Formula  Space group  Theory  Remark  Mixing energy relative to VW and VFe in the Pm3̄m structure [meV/atom]
V₄FeW₃  No. 229  SCAN  doubtful: it includes the strain energy of another functional's geometry  40.30